DFT results

Compound & Symmetry & Case & Theory & Remark & Result \\
\hline
Ag$_3$PSe$_4$ & Pmn2$_1$ & S substitutional on Se ($\mathrm{S_{Se}}$) (site 1 of 3), 1 out of 16 & r2SCAN+rVV10 & doubtful: it includes the strain energy of another functional's geometry & substitution energy -0.31 eV \\
rhombohedral As$_2$Te$_3$ & - & free-standing 2D crystal, 1-layer-thick film & HISS+SOC & - & EA 4.21 eV \\
AuAg$_5$Te$_8$ & I$\bar{4}$ & neutral C in an interstitial position ($\mathrm{C_{i}}$), 28 atoms per supercell & PBEsol & - & maximum host-atom displacement 0.676 Å \\
PdAl$_2$ & Fm$\bar{3}$m & W substitutional on Pd ($\mathrm{W_{Pd}}$), 1 out of 16 & r2SCAN+SOC & doubtful & N(E) within ~0.4 eV of E$_F$ 0.359 states/eV per atom \\
V$_3$GaO$_8$ & P1 & - & r²SCAN & - & length of lattice vector a 3.672 Å; lattice parameter b 6.240 Å; c lattice constant 6.421 Å \\
Co$_3$Pd$_2$Ni$_5$ & Cm & - & PBEsol+DMFT & - & maximum dynamically screened moment of a d shell in the paramagnetic state 1.410 μ_B; max. d-shell μ$_{inst}$ 1.820 μ_B \\
V$_4$MoMn$_5$(110) & P4/mmm & slab thickness = 8.1 Å & HISS & doubtful: it includes the strain energy of another functional's geometry & surface energy γ 3.95 J/m^2 \\
Ru$_3$CoNi$_2$Al$_6$ & Amm2 & neutral vacancy on the Ru sublattice ($\mathrm{V_{Ru}}$) (next to 8 Al, 1 Ni and 5 Ru), 24-atom cell, chemical potentials of the pure elements & PET-OMat-S (machine-learned potential) & - & energy of formation 1.38 eV \\
Fe$_2$CoSn$_3$ & Cmmm & Ga substitutional on Co ($\mathrm{Ga_{Co}}$), 1 out of 6 & PBEsol & - & substitution energy 0.88 eV \\
HfZr$_2$Se$_3$Te$_3$ & Cm & free-standing 2D crystal, 1-layer-thick film & rVV10 & - & formation enthalpy -0.94 eV per atom \\
InGeTe$_3$ & P$\bar{3}$1m & - & LDA & - & formation enthalpy -0.15 eV per atom \\
RbRuF6 & R-3m & - & HSE06 & - & calculated electronic band gap 3.74 eV \\